Compound, Space group, Case, Method, Remark, Integrated p spin density inside the atomic PAW sphere [electrons]
α-quartz germania, P3₁21, "fluorine-yttrium pair (F_O–Y_Ge), charge -1, spin 1/2, about C1 symmetry, nucleus: O with 2 Ge at 1.73 to 1.78 Å, 1.78 Å from the atom with the most spin", HSE06 hybrid DFT, this charge is never the stable one, 0.037
aluminum nitride, -, "beryllium-carbon pair (Be_Al–C_N), charge -1, spin 1/2, about C3v symmetry, nucleus: N with 1 Be at 1.77 Å and 3 Al at 1.88 to 1.89 Å, 3.09 Å from the atom with the most spin, mean of 3 alike", HSE06 hybrid DFT, -, 0.021